Na4Ga3Ge3O12(BH4) in P-43n
functional: HSE06
calculated VBM–CBM gap: 5.6 eV

PdAl2 in Fm-3m
functional: r2SCAN
formation energy per atom: -0.6 eV atom⁻¹